Computed values

Task: estimate the r2SCAN+rVV10 result for Sr2Au2Sb (No. 71) (remark: metallic, and in good metals electrons carry most of the heat).
Answer: K/μ 2.93, speed of longitudinal sound waves 3.07 km/s, shear wave velocity 1.49 km/s, average elastic wave velocity vm 1.67 km/s, Debye temperature θD 166 K and minimum lattice contribution to the thermal conductivity 0.37 W/m-K

Q: What does r2SCAN+U give for YFe2O4 (No. 12)?
A: The K/μ is 2.59, the speed of longitudinal sound waves is 6.97 km/s, the shear wave velocity is 3.52 km/s, the average elastic wave velocity vm is 3.95 km/s, the Debye temperature θD is 505 K and the minimum lattice contribution to the thermal conductivity is 1.4 W/m-K.

Task: estimate the r2SCAN meta-GGA result for Zr3Ge (No. 82) (remark: metallic, and in good metals electrons carry most of the heat).
Answer: K/μ 1.97, speed of longitudinal sound waves 5.30 km/s, shear wave velocity 2.92 km/s, average elastic wave velocity vm 3.25 km/s, Debye temperature θD 350 K and minimum lattice contribution to the thermal conductivity 0.81 W/m-K

Task: estimate the r2SCAN meta-GGA result for Rh4ZnAl5 (P4/mmm) (remark: metallic, and in good metals electrons carry most of the heat).
Answer: K/μ 2.08, speed of longitudinal sound waves 6.22 km/s, shear wave velocity 3.37 km/s, average elastic wave velocity vm 3.76 km/s, Debye temperature θD 470 K and minimum lattice contribution to the thermal conductivity 1.3 W/m-K

Task: estimate the r2SCAN meta-GGA result for Sr2NiIrGa4 (No. 38) (remark: metallic, and in good metals electrons carry most of the heat).
Answer: K/μ 1.94, speed of longitudinal sound waves 3.97 km/s, shear wave velocity 2.19 km/s, average elastic wave velocity vm 2.44 km/s, Debye temperature θD 265 K and minimum lattice contribution to the thermal conductivity 0.62 W/m-K

Q: What does r2SCAN meta-GGA give for ZnGeO3 (No. 15)?
A: The K/μ is 2.11, the speed of longitudinal sound waves is 5.52 km/s, the shear wave velocity is 2.98 km/s, the average elastic wave velocity vm is 3.32 km/s, the Debye temperature θD is 442 K and the minimum lattice contribution to the thermal conductivity is 1.3 W/m-K.

Task: estimate the r2SCAN meta-GGA result for Ni21Zn2B6 (No. 225) (remark: metallic, and in good metals electrons carry most of the heat).
Answer: K/μ 2.53, speed of longitudinal sound waves 6.50 km/s, shear wave velocity 3.31 km/s, average elastic wave velocity vm 3.71 km/s, Debye temperature θD 519 K and minimum lattice contribution to the thermal conductivity 1.6 W/m-K

Q: What does r2SCAN meta-GGA give for La4Ni3RuSi4 (No. 115) (remark: metallic, and in good metals electrons carry most of the heat)?
A: The K/μ is 1.90, the speed of longitudinal sound waves is 3.79 km/s, the shear wave velocity is 2.11 km/s, the average elastic wave velocity vm is 2.35 km/s, the Debye temperature θD is 255 K and the minimum lattice contribution to the thermal conductivity is 0.59 W/m-K.